Computed values

| Compound | Space group | Theory | MCIA on the nickel (001) substrate for mismatch up to 2% [Å²] | Epitaxial strain on Ni(001) (best simple match) [%] |
|---|---|---|---|---|
| Be4Co3S7 | C2, no. 5 | r2SCAN | 230 | 12.2 |